Computed values

[r²SCAN+rVV10 with independent particles and HSE06's gap, at long wavelengths] Zn2SbBF4 in Pna21, no. 33: long-wave birefringence by independent particles = 0.120, long-wave refractive index by independent particles = 2.05
[r²SCAN+rVV10 with independent particles and HSE06's gap, at long wavelengths] KSbBr4 in C2/c: long-wave birefringence by independent particles = 0.089, long-wave refractive index by independent particles = 2.09
[r²SCAN+rVV10 with independent particles and HSE06's gap, at long wavelengths] ordered SnBr1.75Cl0.25 in Pm, no. 6: long-wave birefringence by independent particles = 0.116, long-wave refractive index by independent particles = 2.36
[r²SCAN+rVV10 with independent particles and HSE06's gap, at long wavelengths] Si3Cl4F4 in P1, no. 1: long-wave birefringence by independent particles = 0.104, long-wave refractive index by independent particles = 1.69
[r²SCAN+rVV10 with independent particles and HSE06's gap, at long wavelengths] SnWO4 in P213: long-wave birefringence by independent particles = 0.000, long-wave refractive index by independent particles = 2.11
[r²SCAN+rVV10 with independent particles and HSE06's gap, at long wavelengths] (BrCl)2(BrF3) in P1, no. 1: long-wave birefringence by independent particles = 0.808, long-wave refractive index by independent particles = 1.98
[r²SCAN+rVV10 with independent particles and HSE06's gap, at long wavelengths] Au3Sc2InO6 in P63/mcm, no. 193: long-wave birefringence by independent particles = 0.237, long-wave refractive index by independent particles = 2.43
[r²SCAN+rVV10 with independent particles and HSE06's gap, at long wavelengths] KAuSnS4 in P-1, no. 2: long-wave birefringence by independent particles = 0.671, long-wave refractive index by independent particles = 2.26